According to BLYP, PdTl2Br6 in Fm-3m, no. 225 (remark: doubtful) has a directionally averaged hole effective mass (harmonic mean) of 1.505 mₑ.

According to rVV10, NiTe in R-3m, no. 166 (+1% uniaxial strain parallel to [1-100]) (remark: without LO-TO splitting) has a highest optical phonon frequency at Γ of 228 1/cm.

According to SevenNet-l3i5 (machine-learned potential), SrAu2Zn in R-3m, no. 166 has a compression modulus of 51 GPa.

At the DFT-PBEsol level, V4W in R-3m, no. 166 shows a min. optical phonon freq. at Γ (imag. as negative) of 185.5 1/cm, a phonon-limited basal-plane resistivity at room temperature of 18.10 uOhm cm, a 300 K lattice-scattering resistivity along c of 19.79 uOhm cm, an electron-phonon coupling strength λ of 0.814 and a conduction-electron mean free path at room temperature of 2.896 nm.

According to TPSS, RhAl7 in P4/mmm, no. 123 has a N(E) within ~0.2 eV of E_F of 0.339 states/eV per atom.

According to DFT-r2SCAN, SrYAl4 in F-43m, no. 216 has a min. optical phonon freq. at Γ (imag. as negative) of 142.4 1/cm.

According to DFT (LDA), Ag2Ni3As in R-3m, no. 166 has a ΔH_f of -0.05 eV atom⁻¹.

According to DFT-PBEsol, Cs2RbRhCl6 in Fm-3m, no. 225 has a calculated energy gap of 1.74 eV.

According to PBEsol+U, Hf2SnGeO8 in C222, no. 21 has a calculated energy gap of 2.90 eV.

At the DFT-PBEsol level, Sc3CoAl3Ga2 in P-62m, no. 189 shows a compression modulus of 104 GPa.

According to r²SCAN+D3(BJ)-ATM, InGaV2O8 in C2/m, no. 12 has a ΔH_f of -2.32 eV atom⁻¹.

According to revTPSS, Cu2VTeS3 in Cm, no. 8 has a N(E) within ~0.2 eV of E_F of 0.558 states/eV per atom.

At the LC-ωPBE level, Y2C3N6 in C2/m, no. 12 (ε_biax = +1.2% in the (001) plane) shows a volume per atom of 12.9 Å³/atom.

According to DFT-PBEsol, ZrNb3C2P2 in P3m1 has a compression modulus of 228 GPa.

According to MS0, ordered Pd2Ge0.5Si0.5 in P4/mmm, no. 123 has a ΔH_f of -0.59 eV atom⁻¹.

At the DFT-HSE06 level, Al2B4N3P3 in C222, no. 21 (-1.5% uniaxial strain parallel to [100]) shows a calculated direct band gap of 1.346 eV.